Li2VO2(PO4) (Pna2_1)
functional: r²SCAN
rms atomic displacement of lithium per Cartesian direction at 0 K: 0.091 angstrom
rms atomic displacement of vanadium per Cartesian direction at 0 K: 0.040 angstrom
rms atomic displacement of phosphorus per Cartesian direction at 0 K: 0.041 angstrom
rms atomic displacement of oxygen per Cartesian direction at 0 K: 0.058 angstrom

SiTe2 (I-42d)
functional: r²SCAN+rVV10
rms atomic displacement of silicon per Cartesian direction at 0 K: 0.052 angstrom
rms atomic displacement of tellurium per Cartesian direction at 0 K: 0.044 angstrom

LiLa2IrO6 (P21/c)
functional: r²SCAN
rms atomic displacement of lithium per Cartesian direction at 0 K: 0.087 angstrom
rms atomic displacement of lanthanum per Cartesian direction at 0 K: 0.035 angstrom
rms atomic displacement of iridium per Cartesian direction at 0 K: 0.027 angstrom
rms atomic displacement of oxygen per Cartesian direction at 0 K: 0.058 angstrom

AgAlTe2 (Pmn2_1)
functional: r²SCAN+rVV10
rms atomic displacement of silver per Cartesian direction at 0 K: 0.056 angstrom
rms atomic displacement of aluminum per Cartesian direction at 0 K: 0.057 angstrom
rms atomic displacement of tellurium per Cartesian direction at 0 K: 0.044 angstrom